cubic CaTe (F-43m, #216) (external pressure of 1.5 GPa) was studied in WC (remark: doubtful: it includes the strain energy of another functional's geometry), where its enthalpy relative to the NiAs-type phase equals 395.3 meV/atom.